## Y2RhB10(041) surface [Pbam], 3 B termination above 2 B
r2SCAN results
isotropic part of the surface stress tensor (positive for tension): 1.1 N/m

## Rb5GeP3 [Pnma], (001) surface, ending in Rb over P
r2SCAN+rVV10 results
isotropic part of the surface stress tensor (positive for tension): 0.4 N/m